{"formula": "LiMnHP2O7", "sg": "P-1", "xc": "r2SCAN+U", "mean net atomic charge of Li from Bader analysis [e]": 0.93, "mean net atomic charge of Mn from Bader analysis [e]": 1.62, "mean net atomic charge of H from Bader analysis [e]": 0.67, "mean net atomic charge of P from Bader analysis [e]": 3.88, "mean net atomic charge of O from Bader analysis [e]": -1.57}